Calculated properties

At the PBEsol level, the (010) facet of monoclinic HfPdSi [P2_1/m] (thickness t = 3.9 Å) (remark: doubtful: the gap is so narrow that the bands may be crossed or inverted) shows a theoretical smallest valence-to-conduction band gap at the same k-point of 0.168 eV.